First-principles data

Q: What does DD-RSH-CAM give for substitutional germanium on the carbon site in B₄C (Cm, no. 8) (2a site, CN = 6 (B), d_avg = 1.74 Å)?
A: The nearest-neighbor Ge-B distance (charge state 0) is 1.85 Å, the off-center displacement of Ge (charge state 0) is 0.22 Å, the nearest-neighbor Ge-B distance (charge state -2) is 1.90 Å and the off-center displacement of Ge (charge state -2) is 0.33 Å.